According to r2SCAN+rVV10, a 2D sheet of CrMnSe4 [P2/m] (1 monolayer) has a net magnetic moment μ of 0.89 Bohr magnetons per atom.
According to LDA, the MnAg3S4(100) surface [I-42m] (14.0 Å thick film) has a net magnetic moment μ of 0.25 Bohr magnetons per atom.